DFT results

We ran hybrid DFT (HSE06) on Ba_Sr in SrCa₂Ga₂ (I4/mmm) (substituted fraction x = 1/5) and found that its substitution energy E_sub is -0.1 eV.
We ran r2SCAN+D4 on H_N in Al₆C₃N₂ (R-3m) (substituted fraction x = 1/8) (remark: doubtful: it includes the strain energy of another functional's geometry) and found that its substitution energy E_sub is 4.6 eV.
When Ptᵢ⁰ in PdPtGe (P6₃mc) (calculated in a cell of 36 atoms) is calculated with N12, the DOS within ~0.4 eV of EF is 0.357 states/eV per atom.
When lithium niobite(11-20) surface (R3m) (8.7-Å-thick slab) is calculated with hybrid DFT (HSE06), the theoretical direct band gap is 0.999 eV.
When Ti₄VFe₅(110) surface (P4/mmm) (8.2-Å-thick slab) is calculated with DFT (PBEsol), the DOS within ~0.2 eV of EF is 0.848 states/eV per atom and the maximum site-projected spin moment is 0.001 μ_B.
When MgPt₂Si₂ (C2/m) is calculated with DFT (r2SCAN), the volume per atom is 16 Å3/atom.
We ran HSE06+D3 on a nanosheet of Pd₃V₂S₈ (P-3m1) (2 monolayers) and found that its theoretical direct band gap is 2.511 eV.
We ran BEEF-vdW on RbInPo (P2₁/m) and found that its theoretical E_gap is 0.0 eV.